When an interstitial H2 molecule in amorphous InGaZnO4 of low density (5.53 g/cm³) (Fermi level at the conduction band minimum, against H2 gas) is calculated with r2SCAN meta-GGA (remark: a learned potential made the glass; not checked against measurements), the standard deviation over sites beside voids of the formation energy (charge 0, where H2 stays whole) is 0.05 eV.